Task: estimate the r²SCAN+D3(BJ)-ATM result for a sheet of In5Ga3Te4Se4 [Cm] (2 layers) (remark: doubtful).
Answer: E$_{vac}$ − E$_{VBM}$ 5.27 eV

Q: What does PBEsol+DMFT give for Fe$_{13}$Si$_3$ [Pm-3m, #221]?
A: The maximum long-time d-shell magnetic moment in the paramagnetic phase is 2.209 Bohr magnetons and the max. instantaneous d moment is 2.525 Bohr magnetons.

Q: What does r²SCAN give for the (010) surface of Sc6Au5Ga [Cmmm] (21.4 Å film)?
A: The surface energy σ is 1.19 J m-2.

Task: estimate the mTASK result for CoSnF$_6$ [R-3, #148].
Answer: maximum atom-resolved spin moment 2.881 Bohr magnetons

Q: What does HSE06 give for the (110) facet of Co$_5$CuGa$_4$ [P4/mmm, #123] (4.0 Å thin film)?
A: The mean density of states in a window of roughly ±0.2 eV centred on E$_F$ is 0.149 states/eV per atom, the electron spin polarization in an energy window around E$_F$ is 54.35 % and the maximum atom-resolved spin moment is 1.979 Bohr magnetons.

Task: estimate the r²SCAN result for the (0001) surface of CoNi2Cu2 [P-3m1] (10.2 Å film).
Answer: net magnetization 0.62 μB per atom

Task: estimate the PBEsol result for a (010) film of RuIrCo3 (about 7 Å thick (on the ordered crystal's own axes), with Rh for the outermost Co).
Answer: mean density of states in a window of roughly ±0.2 eV centred on E$_F$ 1.525 states/eV per atom, electron spin polarization in an energy window around E$_F$ -0.58 % and maximum atom-resolved spin moment 1.068 Bohr magnetons

Q: What does PBEsol give for InGa$_4$P$_5$ [I-4m2, #119]?
A: The aggregate shear-wave velocity V$_S$ is 3.318 km s⁻¹ and the Debye characteristic temperature from elastic data is 397.3 K.

Task: estimate the r²SCAN result for CdHgSeTe [P-4m2, #115].
Answer: lattice parameter along the a axis 4.513 Å and c lattice constant 12.65 Å

Task: estimate the r²SCAN result for CaTl$_2$I$_4$ [C2/m, #12] (remark: doubtful: it includes the strain energy of another functional's geometry).
Answer: formation energy per atom -1.33 eV atom⁻¹

Q: What does WC give for a film, in (001) orientation, of V$_2$W$_5$ (approximately 14 Å thick, {310} in cubic notation)?
A: The mean density of states in a window of roughly ±0.2 eV centred on E$_F$ is 0.652 states/eV per atom.

Q: What does rev-vdW-DF2 give for tin ditelluride [R-3m, #166]?
A: The lattice parameter along the a axis is 4.289 Å, the c lattice constant is 35.71 Å, the crystal density is 6.547 g/cm³, the ⟨d$_{NN}$⟩ is 3.038 Å and the average interlayer distance d is 11.90 Å.

Task: estimate the PBEsol result for Li substituting for Cu in TiCu3 [P63/mmc] (1 in 18).
Answer: mean density of states in a window of roughly ±0.4 eV centred on E$_F$ 0.885 states/eV per atom

Task: estimate the DD-RSH-CAM result for Ni on the Al site (Ni$_{Al}$) in β-aluminum titanate [Cmcm, #63] (25% Ni substitution).
Answer: theoretical largest gap near E$_F$ 2.343 eV, theoretical highest occupied to lowest unoccupied eigenvalue gap 2.343 eV, net magnetic moment of the simulation cell (spin only) 1 Bohr magnetons and maximum atom-resolved spin moment 1.295 Bohr magnetons

Q: What does r²SCAN+rVV10 give for the (11-20) facet of HfCu$_2$ [P6/mmm, #191] (10.6 Å thin film)?
A: The surface energy σ is 2.45 J m-2.

Q: What does HISS give for a film, in (100) orientation, of FeCo$_4$Ge (roughly 15 angstroms thick, using the ordered phase's crystallographic axes, outermost cobalt atoms replaced by nickel) (remark: doubtful: the cells may be in different spin or electronic states, so their differences needn't come from the stated change)?
A: The mean density of states in a window of roughly ±0.2 eV centred on E$_F$ is 0.119 states/eV per atom, the electron spin polarization in an energy window around E$_F$ is 79.79 % and the maximum atom-resolved spin moment is 3.161 Bohr magnetons.